Simulation summary

La2MnRuGa2 (P-4m2) was studied in r2SCAN meta-GGA, where its E_f equals -0.49 eV/atom.
Experiment gives VI2 (P-3m1) a formation enthalpy of -60.1 kcal/mol (298 K). Within r2SCAN+rVV10, CdI2-type VI2 (P-3m1) is found to have an E_f of -0.85 eV/atom.
Within r2SCAN meta-GGA, Ba5NiCuAg3 (Cmc2_1, orthorhombic) is found to have an E_f of -0.12 eV/atom.
Within r2SCAN meta-GGA, Ho2CuAuPb2 (P3m1, trigonal) is found to have an E_f of -0.61 eV/atom.
Pt2InSb (Pmmn, orthorhombic) was studied in r2SCAN meta-GGA, where its E_f equals -0.56 eV/atom.
KH4F5 (P4/nbm, tetragonal) was studied in r2SCAN+rVV10, where its E_f equals -2.03 eV/atom.
Within r2SCAN meta-GGA, L11 PtCu (R-3m, rhombohedral) is found to have an E_f of -0.18 eV/atom.
Within r2SCAN+rVV10, TlHF2 (I4/mcm, tetragonal) is found to have an E_f of -1.84 eV/atom.